Computed values

compound & symmetry & case & theory & result \\
\hline
Ba3Zn2Sn4 & C2/m & - & SevenNet-l3i5 (machine-learned potential) & average volume per atom 33.6 Å³/atom \\
Cu2MnHfS4 & I-42m & (010) biaxial strain, ε = +1% & DFT-r2SCAN & magnetic moment 0.00 μB/atom \\
MgLa2GeO6 & R-3 & - & DFT-r2SCAN & theoretical minimum direct energy gap 5.043 eV \\
Ba2BiTaO6 & R-3 & - & DFT-HSE06 & average volume per atom 15.7 Å³/atom \\